First-principles data

1. PuCa4Se5 (I4/mmm, No. 139): r2SCAN+rVV10 shortest Ca–Se distance 2.95 Å, shortest Pu–Se distance 2.95 Å
2. BaCuGe (P-6m2): DFT (r2SCAN) shortest Cu–Ge distance 2.45 Å, shortest Ba–Cu distance 3.50 Å
3. Fe2Ca3O6 (I4/mmm, No. 139): r2SCAN+U shortest Fe–O distance 1.88 Å, shortest Ca–O distance 2.23 Å
4. Ta3NpRb2O12 (R-3m, No. 166): DFT (r2SCAN) shortest Ta–O distance 1.96 Å, shortest Np–O distance 2.01 Å, shortest Rb–O distance 3.13 Å